Calculated properties

Task: estimate the detailed balance with unit sticking on optB88-vdW//rev-vdW-DF2 result for CH3N(CH3)CH2CHNCH3 on the Al-terminated (10-11) surface of Ni2Al3 (remark: the same calculation in rev-vdW-DF2 missed its lab check on binding energies).
Answer: desorption rate constant at 200 °C, log10(k/s⁻¹) -13.1, desorption rate constant at 300 °C, log10(k/s⁻¹) -7.4 and desorption rate constant at 400 °C, log10(k/s⁻¹) -3.4

Q: What does detailed balance with unit sticking on optB88-vdW//rev-vdW-DF2 give for H2O adsorbed on RuAl(110) exposing both Al and Ru atoms (remark: the same calculation in rev-vdW-DF2 missed its lab check on binding energies)?
A: The desorption rate constant at 200 °C, log10(k/s⁻¹) is 9.8, the desorption rate constant at 300 °C, log10(k/s⁻¹) is 10.6 and the desorption rate constant at 400 °C, log10(k/s⁻¹) is 11.1.